{"compound": "LaY2Bi3", "space_group": "P-3m1", "method": "r²SCAN+rVV10", "volume-specific absorption cross-section σ_abs/V of a small sphere in H₂O (400–700 nm) [μm²/μm³]": 11, "volume-specific absorption cross-section σ_abs/V of a small sphere in H₂O (700–1350 nm) [μm²/μm³]": 4.3}
{"compound": "Ti2AuGa2", "space_group": "P4/mbm", "method": "r²SCAN", "volume-specific absorption cross-section σ_abs/V of a small sphere in H₂O (400–700 nm) [μm²/μm³]": 13, "volume-specific absorption cross-section σ_abs/V of a small sphere in H₂O (700–1350 nm) [μm²/μm³]": 5.0}
{"compound": "Sc5ZnAl4", "space_group": "P4/mmm", "method": "r²SCAN", "volume-specific absorption cross-section σ_abs/V of a small sphere in H₂O (400–700 nm) [μm²/μm³]": 14, "volume-specific absorption cross-section σ_abs/V of a small sphere in H₂O (700–1350 nm) [μm²/μm³]": 3.3}
{"compound": "Pd9CuBi2", "space_group": "P4/mmm", "method": "r²SCAN", "volume-specific absorption cross-section σ_abs/V of a small sphere in H₂O (400–700 nm) [μm²/μm³]": 13, "volume-specific absorption cross-section σ_abs/V of a small sphere in H₂O (700–1350 nm) [μm²/μm³]": 3.1}
{"compound": "Ba2MgRh2", "space_group": "Immm", "method": "r²SCAN", "volume-specific absorption cross-section σ_abs/V of a small sphere in H₂O (400–700 nm) [μm²/μm³]": 16, "volume-specific absorption cross-section σ_abs/V of a small sphere in H₂O (700–1350 nm) [μm²/μm³]": 5.6}
{"compound": "Ca3Pd7B2", "space_group": "R-3m", "method": "r²SCAN", "volume-specific absorption cross-section σ_abs/V of a small sphere in H₂O (400–700 nm) [μm²/μm³]": 22, "volume-specific absorption cross-section σ_abs/V of a small sphere in H₂O (700–1350 nm) [μm²/μm³]": 5.0}
{"compound": "Hf3TaN2", "space_group": "Cmcm", "method": "r²SCAN", "volume-specific absorption cross-section σ_abs/V of a small sphere in H₂O (400–700 nm) [μm²/μm³]": 15, "volume-specific absorption cross-section σ_abs/V of a small sphere in H₂O (700–1350 nm) [μm²/μm³]": 7.7}
{"compound": "SrRh2Al10", "space_group": "Cmcm", "method": "r²SCAN", "volume-specific absorption cross-section σ_abs/V of a small sphere in H₂O (400–700 nm) [μm²/μm³]": 10, "volume-specific absorption cross-section σ_abs/V of a small sphere in H₂O (700–1350 nm) [μm²/μm³]": 3.2}
{"compound": "Y5RuIr2", "space_group": "Pbam", "method": "r²SCAN", "volume-specific absorption cross-section σ_abs/V of a small sphere in H₂O (400–700 nm) [μm²/μm³]": 13, "volume-specific absorption cross-section σ_abs/V of a small sphere in H₂O (700–1350 nm) [μm²/μm³]": 5.0}
{"compound": "CaRh3GaSn", "space_group": "P-6m2", "method": "r²SCAN", "volume-specific absorption cross-section σ_abs/V of a small sphere in H₂O (400–700 nm) [μm²/μm³]": 25, "volume-specific absorption cross-section σ_abs/V of a small sphere in H₂O (700–1350 nm) [μm²/μm³]": 4.8}
{"compound": "Ba4GaSb4", "space_group": "P42/nmc", "method": "r²SCAN+rVV10", "volume-specific absorption cross-section σ_abs/V of a small sphere in H₂O (400–700 nm) [μm²/μm³]": 12, "volume-specific absorption cross-section σ_abs/V of a small sphere in H₂O (700–1350 nm) [μm²/μm³]": 4.7}
{"compound": "Sr3Zn4Ga4", "space_group": "Immm", "method": "r²SCAN", "volume-specific absorption cross-section σ_abs/V of a small sphere in H₂O (400–700 nm) [μm²/μm³]": 23, "volume-specific absorption cross-section σ_abs/V of a small sphere in H₂O (700–1350 nm) [μm²/μm³]": 7.3}
{"compound": "Sc4PS4", "space_group": "I4/m", "method": "r²SCAN", "volume-specific absorption cross-section σ_abs/V of a small sphere in H₂O (400–700 nm) [μm²/μm³]": 12, "volume-specific absorption cross-section σ_abs/V of a small sphere in H₂O (700–1350 nm) [μm²/μm³]": 9.2}
{"compound": "Nb2WRh9", "space_group": "P4/mmm", "method": "r²SCAN", "volume-specific absorption cross-section σ_abs/V of a small sphere in H₂O (400–700 nm) [μm²/μm³]": 5.7, "volume-specific absorption cross-section σ_abs/V of a small sphere in H₂O (700–1350 nm) [μm²/μm³]": 2.3}
{"compound": "CrRh5Pt2", "space_group": "I4/mmm", "method": "r²SCAN", "volume-specific absorption cross-section σ_abs/V of a small sphere in H₂O (400–700 nm) [μm²/μm³]": 7.8, "volume-specific absorption cross-section σ_abs/V of a small sphere in H₂O (700–1350 nm) [μm²/μm³]": 2.0}
{"compound": "K2Tl(CO3)2", "space_group": "C2/m", "method": "r²SCAN", "volume-specific absorption cross-section σ_abs/V of a small sphere in H₂O (400–700 nm) [μm²/μm³]": 7.2, "volume-specific absorption cross-section σ_abs/V of a small sphere in H₂O (700–1350 nm) [μm²/μm³]": 19}
{"compound": "SrInAlGe2", "space_group": "P3m1", "method": "r²SCAN", "volume-specific absorption cross-section σ_abs/V of a small sphere in H₂O (400–700 nm) [μm²/μm³]": 6.5, "volume-specific absorption cross-section σ_abs/V of a small sphere in H₂O (700–1350 nm) [μm²/μm³]": 1.1}
{"compound": "LaRhGa11", "space_group": "C2/m", "method": "r²SCAN", "volume-specific absorption cross-section σ_abs/V of a small sphere in H₂O (400–700 nm) [μm²/μm³]": 8.3, "volume-specific absorption cross-section σ_abs/V of a small sphere in H₂O (700–1350 nm) [μm²/μm³]": 2.3}
{"compound": "Mg3Ag3AuZn2", "space_group": "P-62m", "method": "r²SCAN", "volume-specific absorption cross-section σ_abs/V of a small sphere in H₂O (400–700 nm) [μm²/μm³]": 13, "volume-specific absorption cross-section σ_abs/V of a small sphere in H₂O (700–1350 nm) [μm²/μm³]": 2.0}
{"compound": "ScHfAu2Ga2", "space_group": "P-6m2", "method": "r²SCAN", "volume-specific absorption cross-section σ_abs/V of a small sphere in H₂O (400–700 nm) [μm²/μm³]": 14, "volume-specific absorption cross-section σ_abs/V of a small sphere in H₂O (700–1350 nm) [μm²/μm³]": 5.0}
{"compound": "LaY2Pd2", "space_group": "P4/mbm", "method": "r²SCAN", "volume-specific absorption cross-section σ_abs/V of a small sphere in H₂O (400–700 nm) [μm²/μm³]": 22, "volume-specific absorption cross-section σ_abs/V of a small sphere in H₂O (700–1350 nm) [μm²/μm³]": 5.4}
{"compound": "Zr10MoBi5", "space_group": "I422", "method": "r²SCAN", "volume-specific absorption cross-section σ_abs/V of a small sphere in H₂O (400–700 nm) [μm²/μm³]": 15, "volume-specific absorption cross-section σ_abs/V of a small sphere in H₂O (700–1350 nm) [μm²/μm³]": 5.4}
{"compound": "ScNbAs2", "space_group": "R3m", "method": "r²SCAN", "volume-specific absorption cross-section σ_abs/V of a small sphere in H₂O (400–700 nm) [μm²/μm³]": 11, "volume-specific absorption cross-section σ_abs/V of a small sphere in H₂O (700–1350 nm) [μm²/μm³]": 3.3}
{"compound": "SrLaY2S4", "space_group": "P2/m", "method": "r²SCAN", "volume-specific absorption cross-section σ_abs/V of a small sphere in H₂O (400–700 nm) [μm²/μm³]": 45, "volume-specific absorption cross-section σ_abs/V of a small sphere in H₂O (700–1350 nm) [μm²/μm³]": 13}
{"compound": "Y5GaAl4", "space_group": "P4/mmm", "method": "r²SCAN", "volume-specific absorption cross-section σ_abs/V of a small sphere in H₂O (400–700 nm) [μm²/μm³]": 12, "volume-specific absorption cross-section σ_abs/V of a small sphere in H₂O (700–1350 nm) [μm²/μm³]": 2.7}
{"compound": "Y3Rh3InSn2", "space_group": "Amm2", "method": "r²SCAN", "volume-specific absorption cross-section σ_abs/V of a small sphere in H₂O (400–700 nm) [μm²/μm³]": 15, "volume-specific absorption cross-section σ_abs/V of a small sphere in H₂O (700–1350 nm) [μm²/μm³]": 6.9}
{"compound": "Pt8Ga2Ge", "space_group": "C2/m", "method": "r²SCAN", "volume-specific absorption cross-section σ_abs/V of a small sphere in H₂O (400–700 nm) [μm²/μm³]": 15, "volume-specific absorption cross-section σ_abs/V of a small sphere in H₂O (700–1350 nm) [μm²/μm³]": 4.5}
{"compound": "Ca2PtZn4Ge3", "space_group": "P-4m2", "method": "r²SCAN", "volume-specific absorption cross-section σ_abs/V of a small sphere in H₂O (400–700 nm) [μm²/μm³]": 12, "volume-specific absorption cross-section σ_abs/V of a small sphere in H₂O (700–1350 nm) [μm²/μm³]": 8.1}
{"compound": "V3WRu2", "space_group": "Cmmm", "method": "r²SCAN", "volume-specific absorption cross-section σ_abs/V of a small sphere in H₂O (400–700 nm) [μm²/μm³]": 7.8, "volume-specific absorption cross-section σ_abs/V of a small sphere in H₂O (700–1350 nm) [μm²/μm³]": 3.0}
{"compound": "Mg3Ag2Ga3", "space_group": "Cmcm", "method": "r²SCAN", "volume-specific absorption cross-section σ_abs/V of a small sphere in H₂O (400–700 nm) [μm²/μm³]": 11, "volume-specific absorption cross-section σ_abs/V of a small sphere in H₂O (700–1350 nm) [μm²/μm³]": 3.4}
{"compound": "TaMnFe", "space_group": "Imma", "method": "r²SCAN", "volume-specific absorption cross-section σ_abs/V of a small sphere in H₂O (400–700 nm) [μm²/μm³]": 11, "volume-specific absorption cross-section σ_abs/V of a small sphere in H₂O (700–1350 nm) [μm²/μm³]": 2.8}
{"compound": "La8SiTe4S3", "space_group": "R-3m", "method": "r²SCAN+rVV10", "volume-specific absorption cross-section σ_abs/V of a small sphere in H₂O (400–700 nm) [μm²/μm³]": 16, "volume-specific absorption cross-section σ_abs/V of a small sphere in H₂O (700–1350 nm) [μm²/μm³]": 17}